Calculated properties

Within HSE06 hybrid DFT, SnCdPbS$_3$ (P3m1) ((0001)-plane biaxial strain: -0.75%) is found to have an average volume per atom of 23.6 A^3/atom.